First-principles data

When Zr-site Ti in MgSc2Zr (space group P4/mmm) (site fraction 1/8) is calculated with PBEsol, the density of states N(E) averaged over approximately EF ± 0.4 eV is 1.100 states/eV per atom.
We ran optB86b-vdW on TiNi5Si (space group P4/mmm) and found that its density of states N(E) averaged over approximately EF ± 0.4 eV is 0.409 states/eV per atom.
We ran HISS on Ru10CuRh5Pt4 (space group Cm) (intermediate defect pair) and found that its density of states N(E) averaged over approximately EF ± 0.4 eV is 0.810 states/eV per atom.
When Mn10FeOs (space group P1) is calculated with r2SCAN+rVV10, the density of states N(E) averaged over approximately EF ± 0.4 eV is 1.240 states/eV per atom.
When TiVAl2 (space group I4/mmm) is calculated with SCAN+rVV10, the density of states N(E) averaged over approximately EF ± 0.4 eV is 0.622 states/eV per atom.
When Pt-site Ni in CoPtGe4 (space group R-3m) (site fraction 1/4) is calculated with r2SCAN+rVV10, the density of states N(E) averaged over approximately EF ± 0.4 eV is 0.290 states/eV per atom.
We ran GFN1-xTB (tight binding) on a neutral Pt-site vacancy (site 3 of 3) in Pt3ZrTeSe7 (space group P3m1) (cell size N_atoms = 36) and found that its density of states N(E) averaged over approximately EF ± 0.4 eV is 0.524 states/eV per atom.
When Cr-site Ti (site 2 of 2) in Cr3C2 (space group Cmcm) (site fraction 1/18) is calculated with v2-sregTM, the density of states N(E) averaged over approximately EF ± 0.4 eV is 0.763 states/eV per atom.
We ran rev-vdW-DF2 on neutral Se on the Pt site in 1T-PtSe2 (cell size N_atoms = 27) (remark: doubtful) and found that its density of states N(E) averaged over approximately EF ± 0.4 eV is 0.344 states/eV per atom.
We ran HSE06 on neutral Mn on the Ge site (site 3 of 4) in ScMn6GaGe5 (space group P-6m2) (cell size N_atoms = 39) and found that its density of states N(E) averaged over approximately EF ± 0.4 eV is 0.355 states/eV per atom, its spin polarisation in the vicinity of the Fermi level is -28.62 %, its net magnetic moment of the simulation cell (spin only) is 65.09 Bohr magnetons and its largest local spin magnetic moment μ_spin is 4.115 Bohr magnetons.
We ran PBEsol on In-site Pb in Hf3Zr3In (space group P6_3/m) (site fraction 1/4) and found that its density of states N(E) averaged over approximately EF ± 0.4 eV is 1.051 states/eV per atom.
When TiTaCo2Al2 (space group Pm) is calculated with PBEsol, the density of states N(E) averaged over approximately EF ± 0.4 eV is 0.683 states/eV per atom.